According to r²SCAN+rVV10//rev-vdW-DF2, splitting of chemisorbed TaF4 into adsorbed TaF3 and a fluorine adatom on Al-terminated Al3Ta(110) (remark: this method puts whole depositions too far uphill) has a reaction energy E_rxn, non-interacting separate adsorbates of 0.38 eV.

At the B3LYP-D4/C-PCM level, the second transition state in the aqueous cleavage of the Si-O bond of Si(CH(CH3)2)(OH)2-OSiH3 (a cluster model of a low-k film or a silane's monolayer) by water (3 further explicit waters, in pure water, associative path; at this point: Si-O breaks and H transfer) shows a distance between the central Si and the leaving O of 1.886 Å and an imaginary frequency (absolute value) of 187 1/cm.

According to ωB97M-V/SMD//B3LYP-D4, the reaction of GeCl(OH)2–OGeH3 (model compound for GeO2) with HF and the H3O⁺ ion that cleaves the Ge–O linkage in water (reactants plus 3 explicit H2O, preformed etchant complex conc. 1 M, associative mechanism) (remark: this method missed its lab check) has a largest free energy barrier at 25 °C measured from the reactants or any preceding minimum of 37.6 kJ/mol and a log10 of the Eyring rate constant per bond (s⁻¹) at 25 °C and 1 M preassociated etchant of 6.2.

At the RPBE level, Ta in Im-3m, no. 229 (fully relaxed (112)[-1-11] shear deformation) (remark: not checked against measurements; in r2SCAN an instability sets in before the peak) shows a shear strain (engineering) at peak stress of 19.1 %.

According to HSE06 on r²SCAN geometries, an O atom (bonded to 1 Ga and 2 Zn at 1.81 to 1.95 Å) in amorphous InGaZnO4 of low density (5.24 g/cm³) (defect-free, quenched sample 5) (remark: such values missed their lab check; a learned potential made the glass; the sign means little, as η is near 1) has a C_Q (e²qQ/h) of ¹⁷O of 4.20 MHz.

According to r²SCAN, a Zn atom (neighbours O at 1.93, 1.98 and 2.00 Å; H at 1.68 Å; nearest metal Ga at 2.95 Å; 1.68 Å from the defect) at an O vacancy holding one H (charge 0; as H on metal; the missing O was bonded to 1 Ga and 3 Zn; nearest metals Ga at 1.6 Å, Zn at 2.0 Å, Zn at 2.1 Å, Zn at 2.8 Å and Ga at 3.2 Å) in Ga-Zn-O in the amorphous phase (Ga:Zn at. ratio 1:5) (remark: a learned potential made the glass; this form is never the stable one in HSE06) has an integrated s spin density within the atom's PAW sphere of 0.018 electrons, a p-projected spin density integrated over the atomic PAW sphere of 0.027 electrons and a d spin density integrated over the atom's PAW sphere of 0.012 electrons.

At the r²SCAN level, tantalum incorporated on the hafnium sublattice in o-HfO2 in Pca2_1, no. 29 (total magnetic moment 2 μB for q = -1 and 1 μB for q = -2) (remark: one charge is never the lowest (negative U); from an extrapolated curve; such barriers missed their lab check, and real ones can be far lower) shows a ΔEb for electron capture, q = -1 (classical, from potential energy curves along the configuration coordinate) of 0.53 eV, a Marcus barrier for electron capture in charge state -1 of 0.27 eV and a Marcus barrier for hole capture in charge state -2 of 1.12 eV.

According to r²SCAN+rVV10, polar Pca2₁ Hf0.5Zr0.5O2 containing Sc on 6.25% of cation sites together with compensating O-site vacancies on 1.56% of O sites ((001) epitaxial film, biaxial strain of +3%, alloy modelled by one Hf15Zr15Sc2O63 SQS, spatially uniform switching by oxygen transit through the metal planes, via Pbcm) (remark: not checked against measurements) has an energy barrier for polarization reversal of 157.7 meV per formula unit, a ΔE between final and initial polarization states, E_final − E_initial, with dopants kept on their original sites of 3.2 meV per formula unit and a ferroelectric polarization Ps along c, half of the total reversal 2P_s of 71.8 μC/cm2.

According to RPBE on rescaled r²SCAN geometries, a free-standing (100) slab, 0.41 nm thick, of Ag in Fm-3m, no. 225 (thickness 2 ML, temperature 300 K, current direction [011]) (remark: not checked against measurements) has a ballistic conductance per unit width at E − EF = -0.2 eV of 4.95 G₀/nm, a ballistic conductance per unit width at E − EF = -0.1 eV of 5.07 G₀/nm, a ballistic conductance per unit width at E − EF = +0.1 eV of 5.28 G₀/nm and a ballistic conductance per unit width at E − EF = +0.2 eV of 5.39 G₀/nm.

According to ωB97M-V/SMD//B3LYP-D4, the aqueous cleavage of the B-O bond of B(OH)2-OPO(OH)2 (a cluster model of borophosphosilicate glass) by acid hydrolysis with H3O⁺ (with 3 extra explicit water molecules and 1 M etchant, via an associative route) (remark: this method missed its lab check; the change with temperature is unreliable; probably too high, as the hydronium must stay beside the bond) has a largest free energy barrier at 80 °C measured from the reactants or any preceding minimum of 57.0 kJ/mol, a lg(k/s⁻¹) per bond from Eyring theory at 80 °C and c(etchant) = 1 mol/L of 4.4, a largest free energy barrier at 160 °C measured from the reactants or any preceding minimum of 74.9 kJ/mol and a lg(k/s⁻¹) per bond from Eyring theory at 160 °C and c(etchant) = 1 mol/L of 3.9.

According to LAK ΔSCF on r²SCAN geometries, a Ga atom (neighbours O at 1.85, 1.86, 1.87 and 1.90 Å; nearest metal Zn at 2.85 Å; 2.44 Å from the defect) at interstitial H (charge +1; as a hydroxyl; nearest metals Ga at 2.4 Å, Zn at 2.6 Å, Zn at 2.8 Å, Ga at 2.8 Å and In at 3.0 Å) in amorphous mixed oxide of indium, gallium and zinc in the atomic proportions 1:1:2 (remark: not checked against measurements; a learned potential made the glass; without the cell's charged background, about 0.2 eV higher per unit of positive charge) has a XPS chemical shift ΔEb of the Ga 2p level relative to its mean in the defect-free film of 0.25 eV.

According to r²SCAN with HSE06 band edges, ruthenium incorporated on the tungsten sublattice in WO3 in P2_1/c, no. 14 (under the most favourable growth conditions for the dopant, Δμ_Ru = -1.39 eV and Δμ_W = -5.96 eV relative to the elemental phases) (remark: a lower state may be missing; not checked against measurements) has a charge-state -3 formation energy (EF at the VB maximum) of 8.69 eV and a charge-state -4 formation energy (EF at the VB maximum) of 11.44 eV.

According to ωB97M-V/SMD//B3LYP-D4, Si-N bond breaking by acid hydrolysis (H3O⁺ in water, Si3N4 cluster model Si(NHSiH3)2F-NHSiH3) (with 3 extra explicit water molecules and 1 M etchant, via an associative route) (remark: this method missed its lab check; the change with temperature is unreliable; ωB97M-V's Si-N barriers are far below those from measured etch rates) has a largest free energy barrier at 80 °C measured from the reactants or any preceding minimum of 56.7 kJ/mol, a lg(k/s⁻¹) per bond from Eyring theory at 80 °C and c(etchant) = 1 mol/L of 4.5, a largest free energy barrier at 160 °C measured from the reactants or any preceding minimum of 72.9 kJ/mol and a lg(k/s⁻¹) per bond from Eyring theory at 160 °C and c(etchant) = 1 mol/L of 4.2.

According to r²SCAN+rVV10, the reaction [CHO2]* + MoCl5 → Cl* + [CHO2]MoCl4 at a full inhibitor layer of HCOOH (bound by HCOOH + NH2* → CHO2* + NH3; 4.3 per nm²) on a-Si3N4 with 4.3 NH2/nm² and 4.3 NH/nm² (1.16 nm² supercell) (remark: one patch of a glass that a learned potential made; the slab has a lower form) has a Bader atomic charge of the Si atom taking part in the reaction, at the transition state of 3.09 e, a Bader atomic charge of the O atom taking part in the reaction, at the transition state of -1.25 e, a Bader atomic charge of the Mo atom taking part in the reaction, at the transition state of 2.16 e and a Bader atomic charge of the Cl atom taking part in the reaction, at the transition state of -0.57 e.

According to HSE, pyrite CuTe2 (after r2SCAN structural relaxation) has an areal ballistic conductance for transport normal to the (001) plane of 0.379 ×10¹⁵ S/m², an areal ballistic conductance for transport normal to the (110) plane of 0.386 ×10¹⁵ S/m² and an areal ballistic conductance for transport normal to the (111) plane of 0.393 ×10¹⁵ S/m².

At the transition-state theory on ωB97M-V level, the gas-phase reaction In(NEt2)3 + H2S → In(NEt2)2(SH) + HNEt2 (remark: not checked against measurements; the reactants first form a complex; the barrier from the reactants' complex may be much higher) shows a base-10 logarithm of the per-molecule reaction rate in s⁻¹ at 200 °C and p(co-reactant) = 100 Pa of 3.6, a base-10 logarithm of the per-molecule reaction rate in s⁻¹ at 300 °C and p(co-reactant) = 100 Pa of 3.2 and a base-10 logarithm of the per-molecule reaction rate in s⁻¹ at 400 °C and p(co-reactant) = 100 Pa of 2.9.

According to transition-state theory on r²SCAN+rVV10, the reaction Mo(CO)6 → Mo(CO)5* + CO* at a full inhibitor layer of benzotriazole (bound by benzotriazole → C6H5N3*; 2.0 per nm²), less one molecule per cell, on W(110) (clean surface) (1.48 nm² periodic slab, gas held at 10 Pa) (remark: not checked against measurements; an upper limit; with estimated vibrations) has a log10 of the reaction probability per surface collision at 250 °C of 0.0.

At the harmonic transition-state theory on optB88-vdW//rev-vdW-DF2 level, the bond scission of adsorbed CH3OH that gives CH2OH* and H* on nickel (111) (remark: the same calculation in rev-vdW-DF2 missed its lab check on barriers) shows a 200 °C forward rate constant, log10(k/s⁻¹) of 4.6, a 300 °C forward rate constant, log10(k/s⁻¹) of 6.0, a 400 °C forward rate constant, log10(k/s⁻¹) of 7.0, a 300 °C reverse rate constant per site at unit coverages, log10(k/s⁻¹) of 7.5 and a log10 of the reaction probability per incident gas molecule at 300 °C of -4.8.

At the CCSD(T)//ωB97X-D3(BJ) level, the gas-phase ion-pair formation e⁻ + BF3(OH2) → BF2(OH2)⁺ + F⁻ + e⁻ (remark: not checked against measurements) shows a 0 K thermochemical threshold energy of 9.78 eV.

According to r²SCAN, antipolar orthorhombic (Pbca) ZrO2 doped with 6.25 cat.% Si (film constrained in plane to the (001) net of the polar phase, biaxially strained by +3%, own lowest-energy orientation, alloy modeled by one Zr30Si2O64 SQS) (remark: not checked against measurements) has a short lattice constant of the pseudocubic cell of 4.909 Å, a middle pseudocubic lattice parameter of 5.211 Å and a longest pseudocubic lattice constant of 5.488 Å.

According to HSE, a C dangling bond (backed by three Si) with P in place of the C near the interface of SiO2 on the polar faces of 4H-SiC (1.0 Å into the 4H-SiC from interface 2, the C face, (000-1), of 4H-SiC against SiO2) (remark: one site in one model) has a total spin magnetization in charge state 0 of 0.00 μB, a d_min of the P atom (bond to Si, q = 0) of 2.174 Å and an IAO charge of the P atom, charge state 0 of -0.31 e.

According to LAK on r²SCAN geometries, an In atom (neighbours O at 2.09, 2.13, 2.15, 2.24 and 2.25 Å; nearest metal Zn at 3.22 Å; 2.18 Å from the defect) at an O vacancy (charge +1; the missing O was bonded to 2 In and 2 Zn; nearest metals Zn at 1.7 Å, In at 2.1 Å, In at 2.2 Å, Zn at 2.9 Å and Zn at 3.4 Å) in amorphous mixed oxide of indium, gallium and zinc in the atomic proportions 5:1:3 (remark: a learned potential made the glass; the structure isn't a minimum in HSE06; it may ionize in a larger cell; this form is never the stable one in HSE06) has an integrated s spin density within the atom's PAW sphere of 0.005 electrons, a p-projected spin density integrated over the atomic PAW sphere of 0.009 electrons and a d spin density integrated over the atom's PAW sphere of 0.008 electrons.

At the r²SCAN level, interstitial iron in diamond cubic Si in Fd-3m, no. 227 (total magnetic moment 3 μB for q = +1 and 2 μB for q = 0) (remark: this level is far from its measurements) shows a generalized coordinate change ΔQ, charge states +1/0 of 1.07 amu^½ Å and a ΔR_max between charge states +1 and 0 of 0.10 Å.

At the transition-state theory on rev-vdW-DF2//r²SCAN+rVV10 level, the reaction C4H9S* + H2 → BuSH + H* at a full inhibitor layer of butanethiol (bound by BuSH → C4H9S* + ½ H2; 5.7 per nm²) on Ru(0001) (clean surface) (1.57 nm² periodic slab, gas held at 10 Pa) (remark: r2SCAN+rVV10 missed its lab check on layers' densities and losses; a higher saddle may lie on the way; a lower path may exist; the saddle may be that of another motion) shows a log10(k_−1/s⁻¹) for the reverse step at 250 °C of 12.3 and a log10 of the reaction probability per surface collision at 250 °C of -10.7.